DFT results

According to r²SCAN+rVV10, Pm-3m HoHg(100) on P-4m2 AlInP2(001) [zincblende (100)] has a shortest distance across the interface of 2.71 angstrom and a dipole potential step across the interface of -0.378 eV.
At the DFT-r2SCAN level, Ba2InSbO6 [Fm-3m, no. 225] shows a shear elastic modulus of 90 GPa and an E-modulus of 225 GPa.
At the r²SCAN+rVV10 level, monoclinic Gd3BiO3 (20-1) with a cubic SmRh (100) overlayer shows a shortest distance across the interface of 2.61 angstrom and a dipole potential step across the interface of -0.0616 eV.
According to r²SCAN+rVV10 with HSE06 band edges, R3m BaTiO3(11-20) on Pnnm PtO2(100) has a valence band step from PtO2 to BaTiO3 of -1.18 eV and a conduction band step from PtO2 to BaTiO3 of 0.370 eV.
At the r²SCAN+rVV10 level, cubic BeS (110) with a monoclinic Pt6Si5 (001) overlayer, fit 3 (remark: this method failed a lab check: work of separation) shows an ideal work of separation of 0.821 J/m².
According to r²SCAN+rVV10, cubic ZnTe (110) with a hexagonal TaB2 (10-11) overlayer has a shortest distance across the interface of 2.19 angstrom and a dipole potential step across the interface of -0.00758 eV.
According to r²SCAN+rVV10, trigonal SrMg2N2 (0001) with a hexagonal TaB2 (0001) overlayer has a shortest distance across the interface of 2.41 angstrom and a dipole potential step across the interface of 2.92 eV.
At the r²SCAN+rVV10 with HSE06 band edges level, Fm-3m LuN(100) on Pmc21 AlGaN2(100) [wurtzite (11-20)] shows a valence band step from AlGaN2 to LuN of 1.79 eV and a conduction band step from AlGaN2 to LuN of -1.54 eV.
At the DFT-r2SCAN level, MgSc2O4 [Pnma, no. 62] shows an average volume per atom of 11.6 Å³ per atom.
According to r²SCAN+rVV10, rhombohedral CdCN2 (01-12) with a tetragonal ZnGa2S4 (100) overlayer has an ideal work of separation of 0.232 J/m², a shortest distance across the interface of 2.81 angstrom and a dipole potential step across the interface of -0.239 eV.
At the r²SCAN+rVV10 with HSE06 band edges level, the hexagonal NbSe2 (0001)/tetragonal Na2HgO2 (110) interface (remark: this method failed a lab check: a barrier's change between two metals on one substrate) shows an n-type barrier height of 1.95 eV and a p-type barrier height of 0.839 eV.
At the r²SCAN+rVV10 with HSE06 band edges level, the trigonal ZrTe2 (0001)/hexagonal K3As (0001) interface, fit 2 (remark: this method failed a lab check: a barrier's change between two metals on one substrate) shows an n-type barrier height of 0.398 eV and a p-type barrier height of 0.331 eV.
At the r²SCAN+rVV10 level, hexagonal ZnO (10-10) with a cubic CdO (100) overlayer shows an ideal work of separation of 1.32 J/m², a shortest distance across the interface of 2.07 angstrom and a dipole potential step across the interface of -1.36 eV.
At the HSE06 + SOC level, the interface of Al0.1875Ga0.8125Sb with InAs0.875Sb0.125 grown on GaSb(110) shows a conduction band step from Al0.1875Ga0.8125Sb to InAs0.875Sb0.125 of -1.03 eV, a valence band step from InAs0.875Sb0.125 to Al0.1875Ga0.8125Sb of 0.378 eV, a theoretical energy gap of Al0.1875Ga0.8125Sb of 0.802 eV and a theoretical energy gap of InAs0.875Sb0.125 of 0.147 eV.
According to r²SCAN+rVV10 with HSE06 band edges, P-3m1 La2O3(0001) on I41/amd TiO2(101) has a valence band step from TiO2 to La2O3 of 0.586 eV and a conduction band step from TiO2 to La2O3 of 2.27 eV.
At the r²SCAN+rVV10 with HSE06 band edges level, tetragonal BaWO4 (112)/rhombohedral Bi2Se3 (0001) shows a valence band step from Bi2Se3 to BaWO4 of -2.64 eV and a conduction band step from Bi2Se3 to BaWO4 of 3.35 eV.
At the r²SCAN+rVV10 with HSE06 band edges level, cubic BN (100)/cubic CrN (100) shows a valence band step from CrN to BN of -0.618 eV and a conduction band step from CrN to BN of 3.56 eV.
According to r²SCAN+rVV10 with HSE06 band edges, R-3m MgCN2(01-12) on P21/c Ba3P14(010) has a valence band step from Ba3P14 to MgCN2 of -0.885 eV and a conduction band step from Ba3P14 to MgCN2 of 1.71 eV.
At the r²SCAN+rVV10 level, orthorhombic SrGd2O4 (001) with a cubic LaBi (100) overlayer shows a shortest distance across the interface of 2.39 angstrom and a dipole potential step across the interface of 0.968 eV.
At the DFT-r2SCAN level, thortveitite-type In2Si2O7 shows a magnetic moment of 0.00 μB per atom.
According to r²SCAN+rVV10, monolayer GaSe on TiSe2 has a work of adhesion W_adh for rigid separation of 0.236 J/m², an interlayer spacing at the contact of 3.47 angstrom, a work function Φ of the contact of 5.51 eV and a VL shift on addition of the two-dimensional layer of -0.181 eV.
According to r²SCAN+rVV10, tetragonal CuAlS2 (101) with a hexagonal Zr (10-11) overlayer has a shortest distance across the interface of 2.52 angstrom and a dipole potential step across the interface of -0.517 eV.
At the r²SCAN+rVV10 level, trigonal CaO2H2 (0001) with a cubic LaPd3 (111) overlayer (remark: this method failed a lab check: work of separation) shows an ideal work of separation of 0.818 J/m².
According to r²SCAN+rVV10, Fm-3m Au(100) on Pnnm RuSb2(101) (remark: this method failed a lab check: work of separation) has an ideal work of separation of 2.20 J/m².